Simulation summary

At the r²SCAN level, RhPt3In2 [Pmc21] shows an Im ε_inter at ħω = 3 eV of 12 and an Im ε_inter at ħω = 5 eV of 7.2.
According to r2SCAN+rVV10, CaLa2N [P-3m1, trigonal] has an Im ε_inter at ħω = 0.5 eV of 57, an Im ε_inter at ħω = 0.75 eV of 41, an Im ε_inter at ħω = 1 eV of 25, an Im ε_inter at ħω = 1.25 eV of 22, an Im ε_inter at ħω = 1.5 eV of 20 and an Im ε_inter at ħω = 2 eV of 6.8.
According to r²SCAN, CaSc2Ga9 [P4/mmm, tetragonal] has an Im ε_inter at ħω = 0.5 eV of 54, an Im ε_inter at ħω = 0.75 eV of 33, an Im ε_inter at ħω = 1 eV of 41, an Im ε_inter at ħω = 1.25 eV of 52, an Im ε_inter at ħω = 1.5 eV of 47 and an Im ε_inter at ħω = 2 eV of 34.
According to r²SCAN, La3Cu2AgIn3 [P-62m] has an Im ε_inter at ħω = 3 eV of 11 and an Im ε_inter at ħω = 5 eV of 6.3.
At the r²SCAN level, Ni6IrZn5 [Immm, orthorhombic] shows an Im ε_inter at ħω = 0.5 eV of 83, an Im ε_inter at ħω = 0.75 eV of 63, an Im ε_inter at ħω = 1 eV of 65, an Im ε_inter at ħω = 1.25 eV of 54, an Im ε_inter at ħω = 1.5 eV of 36 and an Im ε_inter at ħω = 2 eV of 20.
According to r²SCAN, Co3Al3Si [R-3m, rhombohedral] has an Im ε_inter at ħω = 3 eV of 7.4 and an Im ε_inter at ħω = 5 eV of 13.
At the r²SCAN level, Y4Ir3Cu [P4/mmm, tetragonal] shows an Im ε_inter at ħω = 0.5 eV of 81, an Im ε_inter at ħω = 0.75 eV of 54, an Im ε_inter at ħω = 1 eV of 34, an Im ε_inter at ħω = 1.25 eV of 22, an Im ε_inter at ħω = 1.5 eV of 15 and an Im ε_inter at ħω = 2 eV of 9.2.
At the r2SCAN+rVV10 level, Ga4BiAs3 [Amm2, orthorhombic] shows an Im ε_inter at ħω = 3 eV of 12 and an Im ε_inter at ħω = 5 eV of 12.
According to r²SCAN, Ta5AlP2 [I4/mcm, tetragonal] has an Im ε_inter at ħω = 0.5 eV of 76, an Im ε_inter at ħω = 0.75 eV of 48, an Im ε_inter at ħω = 1 eV of 32, an Im ε_inter at ħω = 1.25 eV of 25, an Im ε_inter at ħω = 1.5 eV of 24 and an Im ε_inter at ħω = 2 eV of 23.
According to r²SCAN, ordered Sr0.5Ca1.5Ga [Pmc2_1, orthorhombic] has an Im ε_inter at ħω = 3 eV of 5.3 and an Im ε_inter at ħω = 5 eV of 2.9.
According to r²SCAN, V2PdGa [P4/mmm, tetragonal] has an Im ε_inter at ħω = 3 eV of 19 and an Im ε_inter at ħω = 5 eV of 8.8.
At the r²SCAN level, Cu2ZnAl [P4/mmm, tetragonal] shows an Im ε_inter at ħω = 3 eV of 17 and an Im ε_inter at ħω = 5 eV of 5.2.